DFT results

(001) Rh<sub>2</sub>LaGe<sub>2</sub> surface in I4/mmm, #139, top layer Ge, then 2 Rh and, on the other side, top layer La, then Ge / r2SCAN meta-GGA / average surface energy 1.16 J/m^2 / directionally averaged mean tensile surface stress f 0.3 N/m
monoclinic ZrO2 in P21/c, Pb on Zr's site / r²SCAN with HSE06 band edges (remark: further charges may be stable) / emission linewidth at 300 K for hole capture by the -2 charge state 0.57 eV
(001) RhSr<sub>2</sub>F<sub>7</sub> surface in P2<sub>1</sub>/c, #14, top layer Sr, then F, F and F / r2SCAN meta-GGA / surface energy per unit area 0.62 J/m^2
Ge<sub>3</sub>SiO<sub>8</sub> in P3<sub>2</sub>21, #154, point defect Ge<sub>i</sub>, in the growth that favours it most / r²SCAN with HSE06 band edges (remark: further charges may be stable) / formation energy for E<sub>F</sub> in the middle of the band gap 2.03 eV
(110) Ga<sub>4</sub>Mo surface in Im-3m, #229, top layer MoGa<sub>2</sub>, then 2 Ga / r2SCAN meta-GGA / vacuum work function 4.11 eV
C<sub>4</sub>H<sub>7</sub>ClN<sub>2</sub>Na<sub>2</sub>O<sub>4</sub>S in Imma, #74, electron self-trapping / r²SCAN+rVV10 / E<sub>trap</sub> 0.39 eV / level depth from the CBM (E<sub>CBM</sub> − E) 1.42 eV / lattice distortion energy 1.03 eV / hopping energy barrier E<sub>hop</sub> 0.22 eV
(110) strontium disilicide surface in P4<sub>3</sub>32, #212, top layer 2 Si, then SrSi<sub>2</sub> / r2SCAN meta-GGA / surface energy per unit area 0.86 J/m^2
monoclinic HfO2 in P21/c, Sr on Hf's site next to Sr on Hf's site / r2SCAN meta-GGA / lowest total energy found for defects 4.54 Å apart minus that of the nearest pair in the -4 charge state -0.20 eV
Al<sub>4</sub>Y<sub>4</sub>O<sub>11</sub> in P1, #1, point defect Va<sub>O</sub>, site 1a at 0.22 0.84 0.71, in the growth that favours it most / r²SCAN with HSE06 band edges (remark: The perfect crystal gains by a distortion that a defect or a carrier set off in another calculation, so it is probably unstable at 0 K, and these numbers are for the undistorted form) / formation energy for E<sub>F</sub> in the middle of the band gap 1.04 eV
(001) IrAgSr<sub>2</sub>O<sub>6</sub> surface in P-1, #2, top layer O, then O and AgIrO, from the bulk band edges / HSE06 hybrid DFT / E<sub>vac</sub> − E<sub>VBM</sub> 7.00 eV
Hf2ON2 in I4/mmm, (112) surface, ending in Hf over ON2, from the bulk band edges / r2SCAN meta-GGA / E<sub>vac</sub> − E<sub>VBM</sub> 2.80 eV
InRb<sub>6</sub>P<sub>3</sub>S<sub>14</sub> in C2/c, #15, point defect H<sub>i</sub> / r²SCAN+rVV10 with HSE06 band edges / (+1/0) CTL above the VBM 1.79 eV / (+1/0) CTL below the CBM 1.27 eV / (0/−1) CTL above the VBM 1.87 eV / (0/−1) CTL below the CBM 1.19 eV
InGaS3 in Cmc21, interstitial S, in the growth that favours it most / r²SCAN+rVV10 with HSE06 band edges / formation energy for E<sub>F</sub> in the middle of the band gap 1.34 eV
Ca2(C2O4)Cl2·2H2O in C2/m, self-trapped hole / r2SCAN meta-GGA / E<sub>trap</sub> 1.21 eV / E<sub>t</sub> − E<sub>v</sub> 3.16 eV / lattice distortion energy 1.95 eV / hopping energy barrier E<sub>hop</sub> 1.21 eV
charge-ordered BaYCo2O5, (1 0 1) surface, half a layer of O termination above O and O / r2SCAN meta-GGA / average surface energy 0.89 J/m^2 / directionally averaged mean tensile surface stress f 1.3 N/m
(100) Sn<sub>2</sub>PdMgSr surface in P4/nmm, #129, top layer Sn2PdMgSr, then Sn2PdMgSr / r2SCAN meta-GGA / surface relaxation Δz of the outer Sr atoms (relative to the slab center, outward positive) -0.21 angstrom / surface relaxation Δz of the outer Mg atoms (relative to the slab center, outward positive) 0.02 angstrom / surface relaxation Δz of the outer Pd atoms (relative to the slab center, outward positive) -0.19 angstrom / surface relaxation Δz of the outer Sn atoms (relative to the slab center, outward positive) 0.08 angstrom